First-principles data

crystal & space group & case & measured & theory & remark & result \\
\hline
HfZr$_2$N$_3$ & I4/mmm & - & - & GGA-PBE & - & lattice constant a 3.235 Å; lattice constant c 13.74 Å; density 9.308 g/cm³; mean distance to the nearest neighbour 2.260 Å \\
B2 LuAu & - & +2% biaxial strain in the (001) plane & - & r²SCAN & doubtful & strain normal to the (001) plane -2.580 % \\
GeSb$_2$Se$_2$Te$_2$ & - & atomically thin sheet, +2.4% biaxial strain in its plane & - & GGA-PBE & doubtful & electron affinity 4.35 eV \\
Na$_2$Sb$_4$O$_{11}$ & R-3c & - & - & GGA-PBEsol & - & volume 12.0 Å³/atom \\
GaN & P-6m2 & - & GaN (P63mc): Poisson's ratio = 0.183 (298 K) & rev-vdW-DF2 & - & elastic constant C33 29.90 GPa; elastic constant C44 15.35 GPa; Poisson's ratio (Hill average) 0.282 \\
CoFe$_3$ & P4/mmm & -1.5% biaxial strain in the (001) plane & - & GGA-PBEsol & - & strain normal to the (001) plane 1.784 % \\
Hf$_2$ZrSe$_6$ & P-3m1 & +0.8% biaxial strain in the (0001) plane & - & PBE+D3(BJ) & - & lattice constant a 3.752 Å; lattice constant c 18.14 Å; density 6.925 g/cm³; mean distance to the nearest neighbour 2.679 Å; shortest distance from Zr to its first shell of neighbours 2.688 Å; longest distance from Zr to its first shell of neighbours 2.688 Å \\
Cs$_2$PbZnBr$_6$ & P4/mmm & - & - & PET-OMat-S (machine-learned potential) & - & formation energy -1.36 eV/atom \\
LaLi2 & P6/mmm & - & - & PET-MAD-S 1.6 (machine-learned potential) & - & volume 26.5 Å³/atom \\
Ti$_4$Co$_7$Ge$_6$ & Im-3m & - & - & r²SCAN & doubtful & density of states within about 0.4 eV of the Fermi level 0.536 states/eV per atom \\
Al$_2$Se$_3$ & Cc & - & formation enthalpy = -566.9 kJ/mol (monoclinic, 298.15 K) & vdW-DF-cx & doubtful: it includes the strain energy of another functional's geometry & formation energy -0.88 eV/atom \\
Eu$_2$AlSi$_6$ & C2/m & - & - & PBE+U & - & largest spin moment on one atom 6.690 μB \\
Li2IrMoO6 & R-3 & - & - & GGA-PBE & - & density 6.427 g/cm³; mean distance to the nearest neighbour 1.947 Å; lattice constant a 5.149 Å; lattice constant c 13.44 Å; mean distance from the Mo site to its 6 nearest neighbours 1.933 Å \\
SnGe & F-43m & - & - & r²SCAN & - & shear modulus (Hill average) 36.19 GPa; Young's modulus (Hill average) 89.20 GPa; energy relative to the P-3m1 structure -115.9 meV/atom; Poisson's ratio (Hill average) 0.233; Vickers hardness (empirical estimate) 5.464 GPa; longitudinal speed of sound in a polycrystal 4.338 km/s \\
In$_6$PAs$_5$ & P3m1 & -2.4% biaxial strain in the (0001) plane & - & r²SCAN & - & energy relative to the unstrained cell 13.24 meV/atom; mean in-plane stress, positive in tension -3.266 GPa \\
TiSSe & - & sheet, -2.4% biaxial strain in its plane & - & BLYP & - & calculated band gap 0.00 eV \\
Li2PtC2 & P-3m1 & - & - & SevenNet-0 (machine-learned potential) & - & elastic constant C44 11.88 GPa; Poisson's ratio (Hill average) 0.333 \\
Ga$_6$PAs$_5$ & Cm & -2.25% biaxial strain in the (001) plane & - & r2SCAN+D3(BJ) & - & mean electron effective mass 0.06 m_e \\
Sn2HfGeSb4 & Cm, monoclinic & - & - & GGA-PBE & doubtful & density of states within about 0.2 eV of the Fermi level 0.156 states/eV per atom \\
CdHgSTe & P3m1 & +1.6% biaxial strain in the (0001) plane & - & Stillinger-Weber (force field) & - & volume 29.7 Å³/atom \\
Au$_2$SiP$_2$ & Cmcm & at 4.5 GPa & - & LDA & - & density of states within about 0.2 eV of the Fermi level 0.308 states/eV per atom \\
CuAlAsBr & I2$_1$2$_1$2$_1$ & +1.6% biaxial strain in the (001) plane & - & GGA-PBE & - & lattice constant a 6.002 Å; lattice constant b 6.206 Å; density 3.883 g/cm³; mean distance to the nearest neighbour 2.402 Å; shortest distance from Al to its first shell of neighbours 2.425 Å; longest distance from Al to its first shell of neighbours 2.530 Å \\
Pb$_2$TiRuO$_6$ & Pmm2 & -0.8% biaxial strain in the (001) plane & - & HSE & - & calculated band gap 0.00 eV \\
GeSb & Fm-3m & +3% biaxial strain in the (001) plane & - & PET-OMAD-S (machine-learned potential) & - & energy relative to the unstrained cell 20.19 meV/atom; mean in-plane stress, positive in tension 4.084 GPa \\